formula  case  method  remark  defect-induced As 3d BE shift in the initial-state approximation (one atom, 1.1 Å from the defect center) [eV]  defect-induced Al 2p BE shift in the initial-state approximation (one atom, 1.8 Å from the defect center) [eV]  defect-induced Al 2p BE shift in the initial-state approximation (one atom, 2.1 Å from the defect center) [eV]  defect-induced O 1s BE shift in the initial-state approximation (one atom, 2.5 Å from the defect center) [eV]  defect-induced O 1s BE shift in the initial-state approximation (one atom, 2.6 Å from the defect center) [eV]  defect-induced Al 2p BE shift in the initial-state approximation (one atom, 2.7 Å from the defect center) [eV]
Al2O3/In0.5Ga0.5As(001) stack (As-terminated substrate)  O vacancy (charge 0; 1.0 Å into the amorphous Al2O3 from the interface; nearest its centre are As at 1.1 Å, Al at 1.8 Å and Al at 2.1 Å) in a stack  PBEsol on HSE06 geometries  atoms' shifts narrowly missed their lab check; one small model of the interface; the alloy is an ordered stand-in; includes a wider rearrangement of the stack  -0.41  -0.14  -0.66  -0.01  -0.18  -0.52